Simulation summary

When the dissociation of adsorbed CH3CH2I into adsorbed C2H5 and I on F-precovered Ru(0001) (11.8 F atoms per nm²) (lateral cell area: 1.02 nm²) is calculated with harmonic transition-state theory on RPBE//rev-vdW-DF2 (remark: the layer rearranges into a higher form than its reference, and a lower one may exist; the barrier may be far too high, as the path may not begin at the reactant's lowest pose; only an estimate, as no saddle converged), the log10 of the backward rate constant in s⁻¹ (300 °C, per site at unit coverages) is -0.2.